{"compound": "an O vacancy holding one H in amorphous In-Ga oxide (In:Ga = 3:1)", "system": "mean over sites, Fermi level at the conduction band minimum, against ½O2 and ½H2", "method": "HSE06 (relaxed in HSE06)", "remark": "a learned potential made the glass; not checked against measurements", "defect formation energy, q = +1 [eV]": 2.94}
{"compound": "HfO2 in the tetragonal P42/nmc structure with Gd replacing 12.5% of the cations, charge-balanced by vacancies on 3.12% of the O sites", "system": "-2% biaxial strain relative to the polar phase's (001) plane, lowest-energy orientation for this phase, one Hf28Gd4O62 SQS cell", "method": "DFT (PBEsol)", "remark": "not checked against measurements; the tetragonal cell is distorted, and is tetragonal only on average", "direction-averaged optical permittivity": 5.06}
{"compound": "near-interface trivalent silicon (two Si back bonds, one O back bond), SiO2 on Si(001)", "system": "located in Si, interface 1 at a distance of 1.3 Å", "method": "hybrid DFT (HSE06)", "remark": "one site in one model", "total spin magnetisation in charge state -1 [μ_B]": 0.00, "shortest bond distance from the Si atom, to a neighbouring O, charge state -1 [Å]": 1.701, "intrinsic atomic orbital (IAO) partial charge of Si in charge state -1 [e]": 0.23}
{"compound": "α-quartz silica", "system": "pair made of substitutional C on the O site and substitutional C on the O site (C_O–C_O), charge -1, spin 1/2, about C1 symmetry, nucleus: O with 2 Si at 1.60 to 1.65 Å, 2.86 Å from the atom with the most spin", "method": "hybrid DFT (HSE06)", "¹⁷O hyperfine coupling (A_xx + A_yy + A_zz)/3 [MHz]": -11.2, "electron–nuclear dipolar coupling constant T for ¹⁷O (A∥ = A_iso + 2T) [MHz]": -3.68, "¹⁷O C_Q [MHz]": -4.95, "quadrupolar asymmetry parameter η_Q": 0.28, "Voronoi atomic spin population ρ [electrons]": 0.023, "s-orbital spin population in the atom's PAW sphere [electrons]": 0.001}
{"compound": "gas-phase dissociative electron attachment e⁻ + ZnEt(nBu) → ZnEt + nBu⁻", "method": "ωB97M-V//ωB97X-D3(BJ)", "remark": "not checked against measurements", "E_th (thermochemical, 0 K) [eV]": 2.91}
{"compound": "titanium disilicide (TiSi2)", "space_group": "Cmcm", "system": "anti-site disordering, long-range order parameter S = 0.91, with 1 fully ordered and 0 fully disordered", "method": "DFT (PBEsol)", "electronic density of states at the Fermi energy, N(E_F) [states/(eV atom)]": 0.32, "E − E_perfect per atom [eV/atom]": 0.091}
{"compound": "amorphous In-Zn oxide (In:Zn = 1:3)", "system": "O atom (bonded to 2 In and 2 Zn; 3.98 Å from the defect) at an O vacancy (charge +2; the missing O was bonded to 4 In; nearest metals In at 2.2 Å, In at 2.5 Å, In at 2.6 Å, In at 2.6 Å and Zn at 2.9 Å)", "method": "DFT (r2SCAN)", "remark": "such values missed their lab check; a learned potential made the glass", "C_Q(¹⁷O) [MHz]": 3.04, "η_Q": 0.69}
{"compound": "amorphous Al2O3 network", "system": "reaction Al-O + CH3OH → Al-OCH3 + H-O of one molecule with one Al-O bond, one representative scissile bond (1.81 Å), attacked Al centre bound to 4 O, leaving-group O bound to 4 Al at 105°, 106° and 109° to the scissile bond", "method": "transition-state theory on r2SCAN+rVV10", "remark": "not checked against measurements; a learned potential made the glass; other bonds change too; includes the molecule's move from another atom, where it may react more easily; a higher saddle may lie on the way; no tunnelling or back reaction", "log10 of the frequency factor in s⁻¹ at 25 °C, zero-point term included": 14.3, "log10 of the frequency factor in s⁻¹ at 400 °C, zero-point term included": 13.6, "log10 of the frequency factor in s⁻¹ at 900 °C, zero-point term included": 13.4}
{"compound": "rupture of the boron–oxygen bond of B(OH)2–OSi(OH)3, a molecular model of borosilicate glass, through H3O⁺-mediated acid hydrolysis in water", "system": "1 further explicit water, etchant at 1 mol/L, associative path", "method": "PBE0-D3(BJ)/SMD//B3LYP-D4", "remark": "this method missed its lab check; in ωB97M-V/SMD it lies below a neighboring minimum, so is no barrier from that side; with so few waters the separated reactants lie too high, so the etchant seems too reactive", "TS2 free energy referenced to the free reactants (H-transfer step, T = 25 °C) [kJ/mol]": 68.4}
{"compound": "InGaZnO4 quenched into the amorphous state at 3 K ps⁻¹", "system": "O atom (bonded to 3 Ga; 3.35 Å from the defect) at interstitial H (charge +1; as a hydroxyl; nearest metals Zn at 2.5 Å, In at 2.6 Å, Ga at 2.9 Å, Zn at 2.9 Å and Zn at 3.1 Å)", "method": "DFT (r2SCAN)", "remark": "not checked against measurements; a learned potential made the glass; includes a lasting rearrangement of the glass; without the cell's charged background, about 0.2 eV higher per unit of positive charge; with the core hole its sign may differ", "O 1s binding energy shift without final-state effects, relative to the O average in the defect-free film [eV]": 1.01, "change in the atom's initial-state O 1s binding energy on introducing the defect [eV]": 0.02}
{"compound": "interstitial Cu in amorphous HfSiO4", "system": "q = +2 e, Fermi level in mid-gap, arithmetic mean over the global-minimum sites of the cells", "method": "HSE06 on r2SCAN geometries", "remark": "not checked against measurements; a learned potential made the glass", "insertion energy relative to an isolated Cu atom [eV]": -1.95}
{"compound": "polar orthorhombic (Pca21) Hf0.5Zr0.5O2 with Al on 6.25% of the cation sites and compensating vacancies on 1.56% of the O sites", "system": "0% biaxial strain relative to the polar phase's (111) plane, lowest-energy orientation for this phase, one Hf15Zr15Al2O63 SQS cell", "method": "r2SCAN+rVV10", "volume/cation [Å^3]": 33.21, "average in-plane stress (positive = tensile, negative = compressive) [GPa]": -0.1}
{"compound": "baddeleyite-type hafnia", "system": "interstitial C atom (C_i), net magnetization 1 μB (q = +3), 0 μB (q = +2), metastable geometry for q = +3", "method": "DD-r2SCAN", "remark": "one charge is never the lowest (negative U); the host also self-traps holes; such barriers missed their lab check, and real ones can be far lower", "classical thermal barrier for hole capture from the 1D configuration-coordinate model, starting charge state +2 [eV]": 0.00, "Marcus activation energy for hole capture by the defect in charge state +2 [eV]": 0.01}
{"compound": "WC", "space_group": "P-6m2", "system": "O trapped at a vacancy of W, O next to 5 W and 1 C, host C displaced off the lattice sites, including the vacancy's formation, O taken from H2O with release of H2, removed W referred to the pure element", "method": "PBEsol on rescaled r2SCAN geometries", "remark": "not checked against measurements", "solution energy E_sol excluding zero-point energy [eV]": 7.00, "solution energy E_sol with r²SCAN ZPE [eV]": 6.79}
{"compound": "vapor-phase conversion of TiI4 to Ti(CH3N(CH3)NH)I3 by protonolysis with (CH3)2NNH2 (byproduct HI)", "method": "ωB97M-V//ωB97X-D3(BJ)", "quantum tunnelling correction factor at 100 °C from the Eckart model for the highest transition state": 1, "quantum tunnelling correction factor at 200 °C from the Eckart model for the highest transition state": 1, "quantum tunnelling correction factor at 300 °C from the Eckart model for the highest transition state": 1, "quantum tunnelling correction factor at 400 °C from the Eckart model for the highest transition state": 1}
{"compound": "one Pt atom on a substrate-free InSe single layer with an isolated Se vacancy in the uppermost Se plane", "system": "at the lowest-energy site", "method": "r2SCAN+rVV10", "Hirshfeld atomic spin moment, Pt [μ_B]": 0.00, "net spin magnetization [μ_B]": 0}
{"compound": "diamond cubic silicon", "system": "interstitial Mg atom (Mg_i), most stable geometry for each charge state", "method": "hybrid DFT (HSE06)", "remark": "unreliable, as a carrier is only weakly bound; a charge isn't stable at this strain", "thermodynamic transition level ε(+1/0) relative to the valence band maximum at a hydrostatic volumetric strain of -1.5% [eV]": 1.124, "(+1/0) charge transition level above the VBM at -2% biaxial strain in the (001) plane [eV]": 0.944, "(+1/0) charge transition level above the VBM at +2% biaxial strain in the (001) plane [eV]": 0.885, "(+1/0) charge transition level above the VBM at -1% strain under uniaxial stress along [110] [eV]": 1.049, "(+1/0) charge transition level above the VBM at +1% strain under uniaxial stress along [110] [eV]": 1.065}
{"compound": "single Sn atom on freestanding pristine monolayer 1H-TaS2", "method": "r2SCAN+rVV10 on rev-vdW-DF2 geometries", "remark": "not checked against measurements; noisy, as this method makes the sheet falsely magnetic", "through-sheet diffusion barrier from where the atom lands [eV]": 6.15}
{"compound": "Mo(110) (clean surface)", "system": "Mo(CO)6 adsorbed on a full inhibitor layer of pyrrole (bound by pyrrole → C4H4N* + ½ H2; 4.6 per nm²), cell footprint 1.54 nm², gas pressure set to 10 Pa", "method": "transition-state theory on r2SCAN+rVV10", "remark": "not checked against measurements; with estimated vibrations", "log₁₀ of the equilibrium fractional surface coverage of the undissociated molecule at 250 °C, reactions excluded": -7.6}
{"compound": "Ti-site Fe dopant at a head-to-tail 90° domain wall on the (101) plane of tetragonal PbTiO3", "system": "net defect charge -1, site x = 0.5, y = 0.5, z = 0.5 in the nonpolar parent's cell, 89 Å² of domain boundary per defect", "method": "PBEsol on r2SCAN+rVV10 geometries", "remark": "not checked against measurements; the periodic cell distorts the wall's potential step; uncorrected for its images' field, which can attract the wall; a lower bound", "E_a for domain-wall motion past the defect (overall, easy direction) [eV]": 0.086, "overall activation energy for the domain wall to cross the defect, harder direction [eV]": 0.100}
{"compound": "reaction Ru(dmbd)(CO)3* → Ru(dmbd)(CO)2* + CO* on Ru(10-15)", "system": "dmbd: 2,3-dimethylbutadiene", "method": "harmonic transition-state theory on optB88-vdW//rev-vdW-DF2", "remark": "the same calculation in rev-vdW-DF2 missed its lab check on barriers; it probably has a faster way to split", "log10 k_fwd (s⁻¹) at 200 °C": 10.5, "log10 k_fwd (s⁻¹) at 300 °C": 11.0, "log10 k_fwd (s⁻¹) at 400 °C": 11.3, "log10 of the reaction probability per gas-surface collision at 300 °C": 0.0}
{"compound": "hydroxylated MgO(111) whose bridging OH density is 13.1 nm⁻²", "system": "reaction O-H* + MoO2Cl2 → O-MoO2Cl* + HCl (first ligand exchange), 0.91 nm² supercell", "method": "HSE06-D3(BJ)//r2SCAN+rVV10", "remark": "not checked against measurements", "E_ads of the unreacted molecule (negative = bound) [eV]": -1.55, "reaction energy from separated reactants to separated products [eV]": -1.49, "ΔE_rxn from the separated reactants to the separated products, at the most favourable site found [eV]": -1.60, "energy of reaction from isolated reactants to adsorbed products, before any product desorbs [eV]": -1.98, "energy required to desorb the gaseous product [eV]": 0.50}
{"compound": "AlN(0001) surface with three F atoms per four surface Al atoms", "system": "surface Al atom (bonded to 3 N and F; 1.9 Å below the adsorbate-free surface's top heavy atom; one of 2 alike) beside reacted SiCl4 (split into Cl3Si (on F) and Cl (on Al)), adsorbed at an areal density of 1.00/nm²", "method": "r2SCAN ΔSCF on r2SCAN+rVV10 geometries", "remark": "its lab check passed, but had no case like this; the slab has an unscreened polarization field; other products may be lower", "final-state term of ΔE_B(Al 2p3/2) relative to the substrate peak [eV]": 0.23}
{"compound": "second transition state of water attack on the GaAs model cluster GaCl2(H2O)-AsH2 in aqueous solution (Ga–As cleavage pathway)", "system": "3 further explicit waters, in pure water, hydrolysis; at this point: Ga-As breaks", "method": "B3LYP-D4/C-PCM", "gallium–arsenic separation along the bond to the leaving group [Å]": 2.661, "imaginary-mode frequency ν_i (magnitude) [cm-1]": 45}
{"compound": "gas-phase ion-pair formation e⁻ + Me2SO → CH3SO⁻ + CH3⁺ + e⁻", "system": "parent molecule: dimethyl sulfoxide", "method": "ωB97M-V//ωB97X-D3(BJ)", "remark": "not checked against measurements", "E_th (thermochemical, 0 K) [eV]": 10.99}
{"compound": "transition state for gas-phase ligand exchange between GeCl4 and SiH2I2 to give GeCl3I and SiH2ClI", "system": "singlet-state reaction", "method": "ωB97X-D3(BJ)", "r(Ge–Cl) for the bond being broken [Å]": 2.59, "Ge-Cl Mayer bond order (breaking bond)": 0.46, "r(Si–I) for the bond being broken [Å]": 2.53, "Si-I Mayer bond order (breaking bond)": 0.82, "bond-forming Ge···I distance [Å]": 2.57, "MBO of the forming Ge–I bond": 0.77}
{"compound": "formation of [WO2(C3H2O4)(OH)2]²⁻(aq) and H⁺(aq) from [WO2(C3H2O4)(OH)(H2O)]⁻(aq)", "system": "ligand, in any protonation state: malonate", "method": "ωB97M-V/C-PCM//B3LYP-D4 with no outer waters and a literature proton hydration energy", "remark": "the same calculation in ωB97M-V/SMD missed its lab check", "acid dissociation exponent at 25 °C": 5.8}
{"compound": "S phase (MgCuAl2)", "system": "r²SCAN geometry, a < c < b setting", "method": "PBEsol + Boltzmann transport with a constant mean free path", "remark": "not checked against measurements", "three-axis average of the transverse orbital MR at a field-mean free path product of 100 T nm [%]": 2.1, "three-axis average of the transverse orbital MR at a field-mean free path product of 1000 T nm [%]": 38, "relative resistivity change from orbital motion in a longitudinal magnetic field, averaged over three axes at Bℓ = 100 T nm [%]": 1.2, "relative resistivity change from orbital motion in a longitudinal magnetic field, averaged over three axes at Bℓ = 1000 T nm [%]": 20}
{"compound": "Fd-3m Ge_(1−x)Al_x with x = 0.463% (2.0×10²⁰ substitutional Al atoms per cm³)", "system": "neutral dopants in a periodic supercell, undoped r2SCAN lattice parameters", "method": "DFT (r2SCAN)", "remark": "not checked against measurements", "calculated lattice-strain component of ΔE_g upon doping [eV]": -0.001}
{"compound": "SiGe (F-43m) with N on 3.12% of the Si sites (7.3×10²⁰ cm⁻³)", "system": "ordered alloy, periodic array of neutral dopants, at the undoped r2SCAN lattice, no spin-orbit coupling", "method": "LAK on r2SCAN geometries", "remark": "not checked against measurements", "doping-induced energy shift of the bottom level of the split CB edge manifold [eV]": -0.514, "spectral weight carried by the lowest level arising from the conduction-band-edge splitting [%]": 9, "ΔE_C on doping, 2nd-lowest sublevel of the split edge [eV]": 0.023, "spectral weight of the second-lowest sublevel of the split CBM [%]": 62, "energy shift upon doping of the third-lowest level of the split conduction band minimum [eV]": 0.149, "spectral weight of the third-lowest level into which the conduction band edge splits [%]": 27}
{"compound": "O vacancy near the interface of Hf0.5Zr0.5O2/SiO2 on Si(001)", "system": "1.7 Å into the amorphous SiO2 from interface 3, the second interface of SiO2 with Hf0.5Zr0.5O2, at a site bonded to 2 Si", "method": "hybrid DFT (HSE06)", "remark": "one site in one model; not converged with the cell's size; this method missed its lab check", "effective correlation energy U (negative for negative-U behavior), charge state +1 [eV]": -1.92}
{"compound": "amorphous Ga-Zn-O with Ga:Zn = 1:1", "system": "H atom (neighbours Zn at 1.68 Å (which has 3 O), Zn at 1.71 Å (3 O); nearest O at 2.60 and 2.87 Å) at an O vacancy holding one H (charge +1; as H on metal; the missing O was bonded to 2 Ga and 2 Zn; nearest metals Zn at 1.8 Å, Zn at 2.0 Å, Ga at 2.5 Å, Zn at 3.0 Å and Ga at 3.0 Å)", "method": "HSE06 on r2SCAN geometries", "remark": "such values missed their lab check, which had only other elements; a learned potential made the glass", "quadrupolar coupling C_Q(²H) [MHz]": 0.063, "η_Q": 0.38}